a-GaZnO (Ga:Zn = 5:1), Zn atom (neighbours O at 1.86, 1.87, 2.11 and 2.42 Å; nearest metal Ga at 2.81 Å; 2.44 Å from the defect) at an O vacancy (charge +2; the missing O was bonded to 2 Ga and 1 Zn; nearest metals Ga at 1.8 Å, Zn at 2.4 Å, Ga at 2.5 Å, Ga at 3.2 Å and Ga at 3.5 Å)
functional: HSE06 on r2SCAN geometries
remark: such values missed their lab check; a learned potential made the glass
quadrupole coupling C_Q of ⁶⁷Zn: -48.1 MHz
field-gradient asymmetry η: 0.79

α-cristobalite SiO2(101) with a single-silanol density of 4.9 nm⁻², reaction O-SiH2I* + N2O → O-SiHI(OH)* + N2 (oxidant's insertion; following O-H* + SiH2I2 → O-SiH2I* + HI; the grafted Si is bonded to one O of the surface), 1.63 nm² cell
functional: r2SCAN+rVV10
calculated gap of the thin slab with its surface states (after the step, with any gaseous product gone): 5.89 eV

elementary step O3* → O2* + O* on O-covered Ru(10-15) with 8.9 preadsorbed O atoms per nm², 1.35 nm² cell
functional: harmonic transition-state theory on RPBE//rev-vdW-DF2
remark: an adsorbed state may be short-lived; it may split as it lands; the layer rearranges into a higher form than its reference, and a lower one may exist; the search may have missed a lower arrangement of the layer; the barrier may be far too high, as the top wasn't joined to the reactant; no saddle, as the path falls straight to the products
log10 of the forward rate constant in s⁻¹ (200 °C): 8.5
log10 of the forward rate constant in s⁻¹ (300 °C): 9.3
log10 of the forward rate constant in s⁻¹ (400 °C): 9.9

a-InZnO (In:Zn = 1:3), Zn atom (bonded to 3 O; to 4 O without the defect; 2.30 Å from the defect) at an O vacancy (charge +2; the missing O was bonded to 1 In and 4 Zn; nearest metals Zn at 2.0 Å, Zn at 2.1 Å, Zn at 2.3 Å, In at 2.4 Å and Zn at 3.0 Å)
functional: LAK on r2SCAN geometries
remark: such values missed their lab check; a learned potential made the glass; includes a lasting rearrangement of the glass
quadrupole coupling C_Q of ⁶⁷Zn: 50.6 MHz